Computed values

- gaseous YF2: PBE0-D3(BJ) d_Y-F (central atom-ligand bond) 1.958 Å, IAO net atomic charge on the central yttrium atom 1.07 e, q_Bader(Y), central atom 1.56 e
- H abstraction from adsorbed BHOC(CF3)(CHC(CF3)(O)), giving BOC(CF3)(CHC(CF3)(O))* + H*, on Rh(211): optB88-vdW//rev-vdW-DF2 (remark: the same calculation in rev-vdW-DF2 missed its lab check) E_a from the adsorbed reactant 0.10 eV
- zinc-blende GaP (space group F-43m), Cu on Ga's site, in its lowest form at each charge: DD-r2SCAN (remark: not checked against measurements) lowest eigenvalue of the elastic dipole tensor in charge state 0 (positive for lattice expansion) -5.3 eV, intermediate eigenvalue of the elastic dipole tensor in charge state 0 (positive for lattice expansion) -4.6 eV, elastic dipole tensor, max. principal value (q = 0, > 0 for expansion) 1.5 eV
- 2H-WSe2, O–P complex (O_Se–P_Se), 2H polytype, at the measured lattice, charge -1, atom: P with 3 W at 2.44 Å and 1 O at 2.81 Å, part of the defect: r2SCAN ΔSCF (remark: such values missed their lab check, which had only other elements) P 2p XPS chemical shift vs. P on the Se site (q = -1) 0.04 eV, initial-state contribution to the P 2p core-level shift relative to substitutional P on the Se site in charge state -1 0.04 eV, final-state contribution to the P 2p core-level shift relative to P on the Se site in charge state -1 0.00 eV
- amorphous HfO2 with 6.7 OH/nm², reaction O-H* + HfCp(NMe2)3 → O-Hf(C5H5)(NMe2)2* + HNMe2 (HfCp(NMe2)3 = (cyclopentadienyl)tris(dimethylamido)hafnium) at a full inhibitor layer of (dimethylamino)trimethylsilane (bound by SiMe3(NMe2) + H* → SiC3H9* + C2H7N; 2.5 per nm²), less one molecule per cell,, 1.19 nm² supercell: ωB97M-V//r2SCAN+rVV10 (remark: not checked against measurements; one patch of a glass that a learned potential made) ΔE_TS (vs. separated reactants) -0.62 eV, barrier height measured from the adsorbed state 0.67 eV, change in transition-state energy due to the inhibitor (inhibited − uninhibited, most favorable site on each) 1.19 eV, reaction energy before product desorption, relative to the separated reactants -0.80 eV, overall reaction energy, separated reactants to separated products -0.89 eV
- aqueous reaction between H2O2 and the [Si(OH)3(BH3)]⁻ anion yielding H2O and [Si(OH)3(OBH3)]⁻, non-ionized species at 1 mol·L⁻¹ in pure water, solvent not modeled explicitly: ωB97M-V/SMD//B3LYP-D4 (remark: checked against only a few measurements) reaction free energy at 25 °C -484.8 kJ/mol, electronic reaction energy -504.2 kJ/mol
- amorphous Al2O3 with 7.2 OH/nm², reaction C3H9Si* + H2 → C3H10Si + H* at a full inhibitor layer of hexamethyldisilazane (bound by SiMe3(NHSiMe3) + H* → SiC3H9* + SiC3H11N; 2.7 per nm²), in-plane cell area 1.11 nm², pressure of the gas 10 Pa: transition-state theory on HSE06-D3(BJ)//r2SCAN+rVV10 (remark: r2SCAN+rVV10 missed its lab check on layers' densities and losses; one patch of a glass that a learned potential made; the slab has a lower form; with estimated vibrations) log10 of the rate constant from the adsorbed state in s⁻¹ at 250 °C -10.8
- the reaction Ir(C2H4)* → Ir* + C2H4* on Ir(211): r2SCAN+rVV10//rev-vdW-DF2 (remark: the same calculation in rev-vdW-DF2 missed its lab check) E_a from the adsorbed reactant 0.67 eV
- amorphous InGaZnO4 (cooled at 3 K/ps), Ga atom (bonded to 4 O at 1.81 to 1.89 Å), defect-free, quenched sample 2: r2SCAN with semicore states (remark: such values missed their lab check; a learned potential made the glass) C_Q (e²qQ/h) of ⁷¹Ga 10.0 MHz
- TaNBr3_ad + H_ad → TaNBr2_ad + HBr_ad on TaN(10-11) (ε phase, N-terminated): optB88-vdW//rev-vdW-DF2 (remark: the same calculation in rev-vdW-DF2 missed its lab check; only an estimate, as no saddle converged) activation barrier from reactants adsorbed at infinite separation 2.44 eV
- Cu(111) (clean surface), H2 adsorbed on a full inhibitor layer of pivalic acid (bound by tBuCOOH → C5H9O2* + ½ H2; 3.4 per nm²), in-plane cell area 1.48 nm², pressure of the gas 10 Pa: transition-state theory on r2SCAN+rVV10 (remark: this method missed its lab check on layers' densities and losses) base-10 logarithm of the equilibrium fractional coverage of the intact adsorbate at 250 °C, without reactions -7.8
- diamond cubic Si (space group Fd-3m), Pt on Si's site next to interstitial O, charge +1, spin 1/2, about Cs symmetry, nucleus: Si with 4 Si at 2.35 to 2.37 Å, 4.01 Å from the atom with the most spin, mean of 2 alike: hybrid DFT (HSE06) (remark: probably depends on the cell's size) net unpaired spin inside the atomic Voronoi polyhedron 0.031 electrons, net s-electron spin within the atom's projector augmented-wave sphere 0.002 electrons, spin-up minus spin-down p occupation in the atom's PAW sphere 0.012 electrons, N_d↑ − N_d↓ in the atom's PAW sphere 0.002 electrons
- amorphous SiO2 with 4.1 OH per nm², bis(ethylcyclopentadienyl)ruthenium adsorbed on a full inhibitor layer of methanesulfonic acid (bound by MeSO3H + OH* → CH3SO3* + H2O; 3.4 per nm²), 1.45 nm² cell: r2SCAN+rVV10 (remark: not checked against measurements; one patch of a glass that a learned potential made; the slab has a lower form) E_ads of the molecule (negative = bound) -0.78 eV
- decomposition of surface-bound CHCHCCH to surface-bound CHCCHC and hydrogen adatom on Ru(10-15): rev-vdW-DF2 carbon-hydrogen distance in the activated complex (bond being broken) 1.64 Å, magnitude of the TS imaginary frequency with the slab atoms held fixed 705 cm-1, Bader charge on the adsorbate in the transition state (net) -1.09 e, E_ZPE(TS) − E_ZPE(IS) -0.12 eV
- Ti substituting for Ru at the Σ3 (111)[1-10] symmetric tilt grain boundary in CsCl-type RuAl, 6.49 solute atoms/nm²: LAK + Landauer transport (remark: the same calculation in r2SCAN missed its lab check on pure metals' clean boundaries; may not be converged) increase in resistance-area product over the clean boundary 4.12 fΩ m², resistance-area product 5.65 fΩ m², mean reflection coefficient for electrons 88.7 %, G/A (Landauer) 0.1570 ×10¹⁵ S/m²
- bare W(110), reaction CoCp(CO)2 → C7H4CoO2* + H* (by C-H scission; CoCp(CO)2 = dicarbonyl(cyclopentadienyl)cobalt), 1.13 nm² cell, gas at 10 Pa: transition-state theory on rev-vdW-DF2//r2SCAN+rVV10 (remark: this method missed its lab check on sticking probabilities; the adsorbed molecule has a nearly broken bond; with estimated vibrations) log10 of the rate constant from the adsorbed state in s⁻¹ at 250 °C 3.4
- HfO2:(In,Ta) in the polar Pca2₁ phase, on 3.12% and 3.12% of cation sites respectively, at zero stress, one Hf30InTaO64 SQS realization, spatially uniform switching, roles of polar and spacer layers exchanged: r2SCAN+rVV10 (remark: not checked against measurements) switching barrier E_b 82.0 meV per formula unit, end-point energy difference of the switching path (final minus initial) at fixed dopant arrangement -0.3 meV per formula unit, switched charge density along c divided by two (P_s) 53.9 μC cm⁻²
- gas-phase reaction InHF2 → InHF + F: PBE0-D3(BJ) r(In-F), leaving ligand, reactant geometry 1.935 Å, cumulative Wiberg-Mayer bond order of the leaving ligand to the remaining fragment 0.65, compliance-based force constant of the bond that breaks 343 N/m, Σq_Bader over the atoms of the leaving ligand, reactant state -0.72 e, electronic dissociation energy with fragments kept at their geometries in the reactant 466 kJ/mol
- hydroxylated β-Ga2O3(010), with 5.8 terminal OH and 5.8 bridging OH per nm², after replacing 8.7 OH per nm² by F, reaction OH(surface) + HF(g) → F(surface) + H2O(g), 1.37 nm² cell: rev-vdW-DF2//r2SCAN+rVV10 (remark: not checked against measurements; a rebuilt layer, which a real surface needn't reach) avg. reaction energy, zero to current coverage -0.19 eV, ΔE_r averaged over the coverage interval starting at 5.8 nm⁻² and ending at this coverage -0.06 eV
- sphalerite ZnTe, As incorporated on the Zn sublattice: r2SCAN+rVV10 with HSE06 band edges (remark: a further charge may be stable) most positive thermodynamically stable charge state 1 e
- a-InGaZnO (In:Ga:Zn = 2:1:1), O atom (neighbours Ga at 1.90 Å (which has 5 O), In at 2.05 Å (4 O), In at 2.20 Å (5 O), In at 2.38 Å (7 O); 2.59 Å from the defect) at an O vacancy holding one H (charge +1; as H on metal; the missing O was bonded to 3 In and 1 Zn; nearest metals Zn at 1.9 Å, In at 2.2 Å, In at 2.4 Å, In at 2.6 Å and In at 3.5 Å): HSE06 on r2SCAN geometries (remark: such values missed their lab check; a learned potential made the glass) nuclear quadrupole coupling constant C_Q of ¹⁷O 3.23 MHz, η (EFG) 0.42
- loss of F⁻ from AsOF2 on gas-phase electron attachment to leave neutral AsOF: PBE0-D3(BJ)//ωB97X-D3(BJ) (remark: not checked against measurements) minimum energy thermochemically required for the reaction at 0 K -0.69 eV
- gaseous BCl3(NHMe2), name: trichloro(dimethylamine)boron: binary-encounter-Bethe (BEB) theory on Hartree-Fock orbitals with an ωB97M-V threshold (remark: not checked against measurements) total electron impact ionisation cross-section at 100 eV 18.0 Å², total electron impact ionisation cross-section at 200 eV 14.2 Å², total electron impact ionisation cross-section at 500 eV 8.22 Å², total electron impact ionisation cross-section at 1000 eV 4.96 Å²
- the reaction Al(acac)(CH3)* → Al(acac)* + CH3* on Mo(110), acac: acetylacetonate: RPBE//rev-vdW-DF2 (remark: this method puts whole depositions too far uphill) reaction energy with each species adsorbed separately 0.42 eV